Formula	Symmetry	Functional	Result
Ba₂PdOsO₆	C2/m	DFT-r2SCAN	n(Ba 5p) per atom summed over filled states 5.9; barycentre of the filled part of the Ba 5p band referenced to the Fermi energy -11.84 eV; n(Pd 4d) per atom summed over filled states 8.5; barycentre of the filled part of the Pd 4d band referenced to the Fermi energy -2.76 eV; n(Os 5d) per atom summed over filled states 5.1; barycentre of the filled part of the Os 5d band referenced to the Fermi energy -5.21 eV
La₂TcPt₃Si₄	P-4m2	DFT-r2SCAN	n(La 5d) per atom summed over filled states 2.2; barycentre of the filled part of the La 5d band referenced to the Fermi energy -2.97 eV; n(La 4f) per atom summed over filled states 0.2; barycentre of the filled part of the La 4f band referenced to the Fermi energy -2.09 eV; n(Tc 4d) per atom summed over filled states 6.4; barycentre of the filled part of the Tc 4d band referenced to the Fermi energy -1.98 eV
Y₂AgAu₃	P-3m1	DFT-r2SCAN	n(Y 4d) per atom summed over filled states 2.2; barycentre of the filled part of the Y 4d band referenced to the Fermi energy -2.88 eV; n(Ag 4d) per atom summed over filled states 9.8; barycentre of the filled part of the Ag 4d band referenced to the Fermi energy -4.64 eV; n(Au 5d) per atom summed over filled states 9.6; barycentre of the filled part of the Au 5d band referenced to the Fermi energy -4.92 eV
Zr2Ag4Zn3	Fmmm	DFT-r2SCAN	n(Zr 4d) per atom summed over filled states 3.4; barycentre of the filled part of the Zr 4d band referenced to the Fermi energy -1.91 eV; n(Ag 4d) per atom summed over filled states 9.8; barycentre of the filled part of the Ag 4d band referenced to the Fermi energy -5.27 eV; n(Zn 3d) per atom summed over filled states 10; barycentre of the filled part of the Zn 3d band referenced to the Fermi energy -7.54 eV
CsBiSiS₄	P2₁/c	r2SCAN+rVV10	n(S 3p) per atom summed over filled states 4.7; S 3p-band center vs. VBM (occupied states) -1.83 eV
Cs₈HBr₄Cl₃	R-3m	r2SCAN+rVV10	n(Cl 3p) per atom summed over filled states 5.8; Cl 3p-band center vs. VBM (occupied states) -2.53 eV
Rh₃InPbS₂	R-3m	DFT-r2SCAN	n(Rh 4d) per atom summed over filled states 8.2; barycentre of the filled part of the Rh 4d band referenced to the Fermi energy -2.79 eV; n(In 5s) per atom summed over filled states 1.2; barycentre of the filled part of the In 5s band referenced to the Fermi energy -5.78 eV; n(In 5p) per atom summed over filled states 1.8; n(Pb 6s) per atom summed over filled states 1.6
La14YSc	P4/mmm	DFT-r2SCAN	n(La 5d) per atom summed over filled states 2.4; barycentre of the filled part of the La 5d band referenced to the Fermi energy -0.89 eV; n(La 4f) per atom summed over filled states 0.1; barycentre of the filled part of the La 4f band referenced to the Fermi energy -0.55 eV; n(Y 4d) per atom summed over filled states 1.8; barycentre of the filled part of the Y 4d band referenced to the Fermi energy -0.76 eV